Within transition-state theory on optB88-vdW//r2SCAN+rVV10 (no better than guessing on published processes), the initial uptake of bis(ethylbenzene)molybdenum after the inhibitor (dimethylamino)trimethylsilane (100 Pa; a layer with a one-molecule gap in each cell wherever it stays) on bare TiN(100) vs. a-SiO2, σ(OH) = 4.1 nm⁻² (precursor at 10 Pa) (remark: r2SCAN+rVV10 missed its lab check on sticking probabilities; first steps on ideal surfaces, not a film's selectivity; one patch of a glass that a learned potential made; the slab has a lower form; this approach missed its lab check on selectivity; uptake on SiO2 is rough; uptake on TiN(100) may be too high) is found to have a log10(rate on TiN(100) / rate on SiO2) at 250 °C of 15.1.